{"compound": "wurtzite GaN with 50% Sc on the cation sublattice", "system": "(0001) film at +3% biaxial strain, one quasi-random Ga24Sc24N48 cell, uniform polarization reversal through the layered hexagonal structure", "method": "r2SCAN", "remark": "the same calculation in r2SCAN+rVV10 missed its lab check; real films switch at far lower fields", "intrinsic Ec from the steepest slope of the path (forward) [MV/cm]": 8.9, "intrinsic coercive field from the maximum slope of the switching path, backward [MV/cm]": 8.7}
{"compound": "SiH2F adsorbed on Si-terminated NiSi2(111)", "method": "RPBE//rev-vdW-DF2", "remark": "the same calculation in rev-vdW-DF2 missed its lab check", "formation energy relative to HF(g), SiH₄(g) and H₂(g) [eV]": -1.25}
{"compound": "COOH* → CO₂* + H* on the Sc/Si-terminated ScSi(010) surface (lattice constants c < a < b)", "method": "r²SCAN+rVV10//rev-vdW-DF2", "remark": "the same calculation in rev-vdW-DF2 missed its lab check; the program warned about an electronic state", "forward activation barrier from the adsorbed reactant [eV]": 0.97}
{"compound": "F_O in amorphous In-Ga-Zn-O (In:Ga:Zn = 5:1:6)", "system": "at an O site originally bonded to Zn at 2.02 Å, In at 2.14 Å, Zn at 2.24 Å, In at 2.36 Å, Fermi level at the conduction band minimum, against ½F2 and ½O2", "method": "HISS", "remark": "a learned potential made the glass; not checked against measurements; one site in one model; the ion has left its site, so it's more like an interstitial near a neutral vacancy", "E_form, charge state -1 [eV]": -0.15}
{"compound": "antipolar orthorhombic Pbca ZrO₂ with an yttrium cation fraction of 6.25% and a compensating oxygen-vacancy concentration of 1.56% of O sites", "system": "clamped to the polar phase's (111) plane at -1% biaxial strain, in its own lowest orientation, one quasi-random Zr30Y2O63 cell", "method": "LDA", "remark": "not checked against measurements", "relative energy with respect to the ferroelectric Pca2_1 film [meV per formula unit]": -8.8}
{"compound": "Ga-Y co-doped wurtzite AlN with 4.17% Ga and 4.17% Y on the cation sites", "system": "stress-free, one quasi-random Al44Ga2Y2N48 cell", "method": "r2SCAN", "remark": "the same calculation in r2SCAN+rVV10 missed its lab check", "high-frequency relative permittivity ε∞ perpendicular to c": 4.36, "ion-clamped dielectric constant parallel to c": 4.52}
{"compound": "a-InGaZnO (In:Ga:Zn = 2:2:1)", "system": "O atom (bonded to 3 In and 1 Zn at 2.15 to 2.23 Å), defect-free, quenched sample 7", "method": "HSE06 on r²SCAN geometries", "remark": "such values missed their lab check; a learned potential made the glass", "nuclear quadrupole coupling constant C_Q of ¹⁷O [MHz]": 2.25}
{"compound": "α-quartz SiO2", "space_group": "P3221", "system": "As on Si's site next to a vacancy of O, charge 0, spin 1/2, about C1 symmetry", "method": "PBEsol on HSE06 geometries", "integrated spin density summed over all As sites [electrons]": 0.18, "integrated spin density summed over all O sites [electrons]": 0.32, "integrated spin density summed over all Si sites [electrons]": 0.51}